Computed values

- reaction Sc(MeCp)3(g) + Si2Cl6(g) → ScSi(s) + 1/2 MeCpH(g) + 5/2 cyclo[C(CH2)CHCHCHCH](g) + SiCl4(g) + 2 HCl(g), MeCpH: 1-methylcyclopentadiene: CCSD(T) with measured sublimation enthalpies and rev-vdW-DF2's formation energy of the solid ΔH_rxn(298 K) 6.11 eV
- amorphous Al2O3 capped with amorphous HfO2, Hf atom (bonded to 6 O at 2.07 to 2.37 Å; 2.5 Å from the defect's centre; 3.5 Å into the amorphous HfO2 from the interface) at an O vacancy (charge -2; spin moment 2 μB; 5.1 Å into the amorphous HfO2 from the interface) in a stack: HSE06 ΔSCF (remark: atoms' shifts narrowly missed their lab check; one small model of the interface; the mean of any spin-split line; includes a wider rearrangement of the stack; the frozen core made Hf's shifts 21% too large in test molecules) defect-induced shift in the Hf 4f binding energy of the same atom -2.19 eV
- an As dangling bond (backed by one Al, one Ga and one In) with S in place of the As near the interface of Al2O3 on As-terminated In0.5Ga0.5As(001), 1.1 Å into the In0.5Ga0.5As from interface 1, the upper As-terminated (001) face of In0.5Ga0.5As against Al2O3: HSE06 (remark: one site in one model) net spin magnetic moment in charge state 0 0.00 μ_B, nearest-neighbour distance of the S atom (S–Al), q = 0 2.265 Å, IAO charge of the S atom, charge state 0 -0.36 e
- a-InGaO (In:Ga = 1:1), Ga atom (bonded to 4 O; 3.53 Å from the defect) at an O vacancy holding one H (charge +1; as H on metal; the missing O was bonded to 1 In and 2 Ga; nearest metals Ga at 1.9 Å, In at 2.2 Å, Ga at 2.4 Å, Ga at 2.9 Å and Ga at 3.5 Å): r2SCAN (remark: not checked against measurements; a learned potential made the glass; without the cell's charged background, about 0.2 eV higher per unit of positive charge; with the core hole its sign may differ) Ga 1s binding energy shift without final-state effects, relative to the Ga average in the defect-free film 0.09 eV, initial-state contribution to the Ga 1s binding energy shift, referenced to the same atom with no defect present 0.07 eV
- wurtzite AlN with Zn on 16.7% of the cation sites and Hf on 16.7% of the cation sites, (0001) film at +3% biaxial strain, one quasi-random Al32Zn8Hf8N48 cell, lowest unconstrained path found for polarization reversal in 48 formula units: r2SCAN+rVV10 (remark: not checked against measurements) polarization reversal barrier 58.2 meV per formula unit
- cleavage of the Mo–O bond by aqueous HF2⁻ in the MoO2(OH)-OMoO2OH cluster model of MoO3, 1 supplementary explicit water, [etchant] 1 mol/L, the new group coordinating to the metal as the first step: B3LYP-D4/C-PCM (remark: this method missed its lab check; the metal has fewer neighbors than in many solids, so may react far more easily than its film; the metal may hold too few waters; with so few waters the barrier may be far off; ωB97M-V's barriers on metals are below measured ones; forms with a further bridge, which can be much lower, were left out) rise in G at 25 °C evaluated between the same two points as the ωB97M-V barrier 30.9 kJ/mol
- α-Al2O3 [#167], Hf–Hf complex (Hf(Al)–Hf(Al)), charge -1, spin 1/2, about Ci symmetry, nucleus: O with 3 Al at 1.83 to 2.11 Å and 1 Hf at 2.13 Å, 2.13 Å from the atom with the most spin, mean of 2 alike: HSE06 ¹⁷O hyperfine coupling (Axx + Ayy + Azz)/3 -5.10 MHz, electron–nuclear dipolar coupling constant T for ¹⁷O (A∥ = A_iso + 2T) -4.24 MHz, ¹⁷O quadrupolar coupling constant CQ 2.77 MHz, η 0.61, Voronoi atomic spin population ρ 0.051 electrons, local s-channel spin population (PAW-sphere projection) 0.001 electrons
- amorphous In-Ga-Zn oxide (In:Ga:Zn = 2:3:1), O atom (bonded to 3 In and 1 Ga; 2.91 Å from the defect) at an O vacancy (charge 0; the missing O was bonded to 1 In and 2 Ga; nearest metals In at 1.6 Å, Ga at 1.8 Å, Ga at 2.1 Å, In at 2.9 Å and In at 3.6 Å): r2SCAN (remark: such values missed their lab check; a learned potential made the glass) C_Q(¹⁷O) 1.82 MHz, quadrupole asymmetry parameter η 0.85
- lanthanum interstitial in amorphous W36Si14N50, relaxed from the largest voids, site-averaged: r2SCAN (remark: a learned potential made the glass) QTAIM charge of La at the equilibrium position 1.92 e, VB(La), relaxed site 18.6 Å3, magnetic moment on La at its relaxed site 0 μ_B, shortest La–X distance (X = any atom), relaxed geometry 2.36 Å
- W-for-Sc substitution at the Σ11 (113) symmetric [1-10] tilt GB in Al3Sc (L1_2), one impurity atom per 1.11 nm²: PBEsol (remark: not checked against measurements) solute-induced change in the work of separation per solute atom in the Rice-Wang model, lowest-energy site on either fracture surface (negative = embrittling) 0.20 eV
- clean Cu2O(111), F atom (bonded to C; one of 6 alike) of intact adsorbed hexafluoroacetylacetone (enol), adsorbed at a surface density of 0.81 × 10¹⁴ per cm²: r2SCAN ΔSCF on r2SCAN+rVV10 geometries (remark: not checked against measurements; another termination may be more stable; the surface is metastable, as it has a lower form; includes a rearrangement of the slab; at best metastable, as a reacted form is lower; less sure, as electrons probably drifted into a level that the hole pulls down) core-level F 1s binding-energy shift relative to F bonded to C in gaseous Hhfac, a mean over 6 such atoms -1.99 eV, final-state (screening) part of the F 1s shift (relative to F bonded to C in gaseous Hhfac, a mean over 6 such atoms) -1.75 eV
- tungsten carbide (W2C) [#162], Os diffusing by the vacancy mechanism, occupying the W lattice site, associated with a missing W atom: RPBE on r2SCAN geometries (remark: not checked against measurements) solute–vacancy binding energy (positive = attractive) 0.39 eV
- Ti(CH3)Cl adsorbate on a Si/Ti-terminated (131) slab of C54-type TiSi2 (bulk axes a < b < c): rev-vdW-DF2 (remark: this method missed its lab check) formation energy taking Ti(s), CH4(g), HCl(g) and H2(g) as the reference states -3.06 eV
- clean Al(111) surface, C atom (bonded to 3 H and C; one of 2 alike) of intact adsorbed AlMe2(OiPr), adsorbed at a surface density of 0.91 × 10¹⁴ per cm²: r2SCAN on r2SCAN+rVV10 geometries Bader atomic charge q(C) in the electronic ground state -0.03 e, peak-to-peak variation of the initial-state carbon 1s shift among like atoms 0.06 eV
- amorphous-phase LaAlO3, reaction Al-O + H2O → Al-OH + H-O of one molecule with one Al-O bond, at a representative 1.75 Å Al–O bond, attacked Al coordinated by 4 O, leaving O by 2 Al and 2 La at 85°, 121° and 126° to the bond: r2SCAN+rVV10 (remark: not checked against measurements; a learned potential made the glass; other bonds change too; the search is unsure in glasses with a metal) pre-reaction complex (PRC) formation energy from the free gas molecule and the empty glass host 0.44 eV
- the reaction CH3CH(CH3)OH* → CH3CH(CH3)O* + H* on Ru(0001) precovered with 2.9 CH2CHCH2 per nm², 1.02 nm² cell: rev-vdW-DF2 (remark: this method missed its lab check on clean surfaces' barriers; it binds differently on the clean surface) ΔETS relative to the clean surface (gas-phase reference for both) 0.00 eV
- Te-site-doped ZnTe (F-43m) with 5.6×10²⁰ Cl atoms per cm³ (3.12% of that sublattice), periodic doping, neutral charge state, lattice vectors held at pristine r2SCAN+rVV10 values, SOC off: LAK on r2SCAN geometries (remark: not checked against measurements; its carriers are neither clearly free nor bound) doped-to-undoped conduction band velocity ratio at the filling level for one electron per dopant, corrected for supercell band folding 0.97, unfolded conduction-band spectral weight at the Fermi level expected for one electron per dopant 92 %, fraction of conduction-band weight on chlorine at the level one electron per dopant would fill to 3.2 %, conduction-band character from the original atom on the dopant site before substitution, at the one-electron-per-dopant Fermi level 1.4 %
- wurtzite ZnO [P63mc], N on O's site next to a vacancy of O, charge +1, Cs symmetry, atom: the defect's N, with 4 Zn as neighbours: r2SCAN single-atom spring constant k_max along the stiffest direction with all other atoms clamped 22.9 eV/Å², intermediate principal value of the onsite force-constant tensor Φii (all other atoms clamped) 16.4 eV/Å², on-site force constant along the softest direction (all other atoms fixed) 15.0 eV/Å²
- gas-phase dissociative ionization e⁻ + Ti(NMe2)3(SMe) → Ti(NMe2)2(SMe)⁺ (rearranged) + NMe2 + 2 e⁻: PBE0-D3(BJ)//ωB97X-D3(BJ) (remark: not checked against measurements) 0 K thermochemical threshold energy 9.34 eV
- amorphous In-Zn oxide (In:Zn = 1:2), O atom (bonded to 4 Zn; 3.55 Å from the defect) at interstitial H (charge -1; as a hydroxyl; nearest metals Zn at 2.5 Å, Zn at 2.7 Å, In at 2.8 Å, Zn at 2.8 Å and In at 3.1 Å): LAK on r2SCAN geometries (remark: such values missed their lab check; a learned potential made the glass; it may ionize in a larger cell; metals trap two of the electrons, and in HSE06 such forms are almost never as stable as charge +1; includes a lasting rearrangement of the glass) C_Q(¹⁷O) -1.52 MHz
- Ag-substituted NiAl(100) (Al-terminated, one Al → Ag, site depth 5.7 Å): r2SCAN+rVV10 on rescaled rev-vdW-DF2 geometries (remark: the same calculation in rev-vdW-DF2 missed its lab check on pure metals; the clean slab may be magnetic) substitutional formation energy E_form (Ag supplied by solid silver, Al removed to solid aluminum) 1.99 eV
- single-layer HfSe2 stacked on polar single-layer CuBiP2Se6, √3×√3 matched to 1×1, rotated by 30°, polar layer strained for commensurability, going from polar dipole away from HfSe2 to polar dipole toward it: HSE06-D3(BJ) on r2SCAN+rVV10 geometries (remark: not checked against measurements) ESP step change (top-side vacuum minus bottom-side vacuum) 0.577 V
- a-InZnO (In:Zn = 1:5), O atom (bonded to 3 In and 1 Zn; 3.26 Å from the defect) at an O vacancy holding one H (charge +1; as H on metal; the missing O was bonded to 1 In and 3 Zn; nearest metals In at 2.0 Å, Zn at 2.1 Å, Zn at 2.3 Å, Zn at 3.1 Å and Zn at 3.2 Å): HSE06 on r2SCAN geometries (remark: such values missed their lab check; a learned potential made the glass) C_Q(¹⁷O) 1.98 MHz
- hafnium boride (HfB2) [#191], Mo diffusing by the vacancy mechanism, occupying the Hf lattice site, associated with a missing Hf atom: r2SCAN Bader charge on Mo at the saddle point 0.82 e, μ(Mo) at the transition state 1.29 μ_B, defect relaxation volume in the saddle-point configuration 1.9 Å3, minimum Mo-B distance at the transition state 2.15 Å, minimum Mo-Hf distance at the transition state 2.73 Å
- intermediate formed when WHBr4 undergoes gas-phase ligand exchange with BH3 to yield WH2Br3 and BH2Br, doublet (S = 1/2), with the breaking bond not yet broken and the forming bond already formed: r2SCAN-D4//ωB97X-D3(BJ) (remark: not checked against measurements; strong spin-orbit coupling is left out) ΔH(298 K) relative to separated reactants -81.6 kJ/mol
- a-InGaO (In:Ga = 2:1), O atom (bonded to 2 In and 1 Ga at 1.92 to 2.14 Å), defect-free, melt-quenched sample 3: r2SCAN with semicore states (remark: such values missed their lab check; a learned potential made the glass) C_Q(¹⁷O) 3.54 MHz
- beta-MoSi2 [P6222], interstitial Mn, in the growth that favours it most, with chemical potentials relative to the elements of -0.47 eV for Mn: r2SCAN with HSE06 band edges (remark: an unsure finite-size correction; a lower state may be missing; not checked against measurements) E_f(q = -1, EF = E_VBM) 5.28 eV, E_f(q = -2, EF = E_VBM) 5.63 eV, E_f(q = -3, EF = E_VBM) 6.20 eV, formation energy (EF = Eg/2) 5.01 eV
- 4H-SiC [P63mc], F on C's site next to vanadium (V, which isn't a vacancy) on Si's site, 4H polytype, charge +3, Cs symmetry, atom: the defect's F, with 3 Si as neighbours: RPBE at r2SCAN's lattice highest local vibrational mode (LVM) frequency with only this atom allowed to move 255 cm^-1
- amorphous 1:4:1 indium-gallium-zinc oxide, Ga atom (bonded to 4 O; 3.98 Å from the defect) at interstitial H (charge -1; as H on metal; nearest metals Zn at 1.6 Å, Ga at 1.8 Å, Ga at 2.4 Å, Ga at 2.8 Å and Ga at 2.9 Å): LAK on r2SCAN geometries (remark: such values missed their lab check; a learned potential made the glass; usually not the lowest form at this charge; includes a lasting rearrangement of the glass) gallium-71 quadrupolar coupling C_Q -6.9 MHz
- amorphous In-Zn oxide (In:Zn = 5:1), O atom (bonded to 4 In; 2.80 Å from the defect) at an O vacancy holding one H (charge +1; as H on metal; the missing O was bonded to 2 In and 1 Zn; nearest metals Zn at 1.9 Å, In at 2.2 Å, In at 2.5 Å, Zn at 3.2 Å and In at 3.2 Å): r2SCAN (remark: such values missed their lab check; a learned potential made the glass) C_Q(¹⁷O) 2.42 MHz, quadrupole asymmetry parameter η 0.57
- the aqueous cleavage of the Si-N bond of SiF3-N(SiH3)2 (a cluster model of silicon nitride) by HF2⁻, 2 further explicit waters, etchant at 1 mol/L, associative path: PBE0-D3(BJ)/SMD//B3LYP-D4 (remark: this method missed its lab check; the change with temperature is unreliable; ωB97M-V's Si-N barriers are far below those from measured etch rates) log10 of the reaction rate per bond in 1/s from the Eyring equation at 80 °C with 1 M etchant 6.0
- HCHO* → CH2* + O* on Mo(110) precovered with 1.8 CH2CHCHCH2/nm², in-plane cell area 1.12 nm²: rev-vdW-DF2 (remark: not checked against measurements; the layer has a lower arrangement that the search missed) reaction energy with each species adsorbed separately -1.59 eV